According to a learned potential, harmonic, on a structure that the potential relaxed and DFT didn't, hexagonal Hf3Zr3TcSb2 (P-62m) has a wavenumber of the lowest-lying q = 0 optical phonon computed with an ML potential (negative for an unstable mode) of 76 1/cm, a highest Γ-point phonon frequency without LO-TO splitting (machine-learning potential) of 200 1/cm, a lowest vibrational wavenumber among modes that double the unit cell (machine-learned force field, negative when imaginary) of -18 1/cm, a largest imaginary phonon frequency from a machine-learning potential (given as negative, 0 if none) of -18 1/cm and an upper limit of the phonon spectrum predicted by an ML potential of 217 1/cm.
At the a learned potential, harmonic, on a structure that the potential relaxed and DFT didn't level, NaAlF4 (P21/m) shows a wavenumber of the lowest-lying q = 0 optical phonon computed with an ML potential (negative for an unstable mode) of 51 1/cm, a highest Γ-point phonon frequency without LO-TO splitting (machine-learning potential) of 755 1/cm, a lowest vibrational wavenumber among modes that double the unit cell (machine-learned force field, negative when imaginary) of 6 1/cm, a largest imaginary phonon frequency from a machine-learning potential (given as negative, 0 if none) of 0 1/cm, an upper limit of the phonon spectrum predicted by an ML potential of 850 1/cm and a MLIP-predicted mean phonon wavenumber of 330 1/cm.